Li2OS2Sn in P1 / MACE-MPA-0+D3(BJ) (machine-learned potential) / formation energy -1.3 eV per atom
(11-20) Ba2Rh surface in P-3m1, 8.8 Å thick film / HISS / calculated band gap 0.0 eV
(010) AsNbP2Ta2 surface in Amm2, 5.0 Å thick film / r2SCAN+D3(BJ)-ATM / surface energy 2.7 J/m²
In3Ga2Al3As8 in Cm, neutral Al-on-In antisite (site 2 of 3), 48-atom cell, from the pure elements / SCAN+rVV10 (remark: doubtful: it includes the strain energy of another functional's geometry) / formation energy -0.7 eV
Cr3Pt12V in Im-3m / GGA-PBEsol / formation energy -0.3 eV per atom
CoNi2Pt in P4/mmm, neutral antisite nickel on the platinum sublattice, 32-atom host supercell / r²SCAN / mean outward shift of the defect site's first shell of neighbours -0.046 Å / largest shift of a host atom 0.047 Å
CsCl-type rhodium aluminide / SCAN / density of states within about 0.4 eV of the Fermi level 0.281 states/eV per atom
PdSr2Zn5 in P21/m, nickel on the zinc site (3-fold site), 1 out of 20 / r²SCAN / substitution energy 0.7 eV
CoIr5Rh4 in P4/mmm / GGA-PBEsol / magnetic moment 0.1 μB per atom
MnN in I4/m, (110) surface, 5.3 Å film / DFT-LDA (remark: doubtful: it includes the strain energy of another functional's geometry) / surface energy 1.1 J/m²
KTlO2 in R-3m, (11-20) surface, 8.6 Å film / DFT-LDA / ionization energy 4.9 eV
O6Ti2V in P42/mnm, neutral interstitial hydrogen, 36-atom supercell, referenced to the pure elements / GAM (remark: doubtful: it includes the strain energy of another functional's geometry) / formation energy 1.5 eV
AlPd8, (001)-cut slab, thickness ~8 Å, Si replacing the outermost Al atoms / HSE / calculated band gap 0.0 eV
(001) Mo6Nb5Ta surface in Immm, 20.3 Å thick film / GGA-PBEsol / surface energy 2.8 J/m²
MoAs2 in C2/m / TASK / density of states within about 0.2 eV of the Fermi level 0.303 states/eV per atom
NiAl12 in Im-3, (001) surface, 11.2 Å film / r²SCAN / surface energy 1.0 J/m²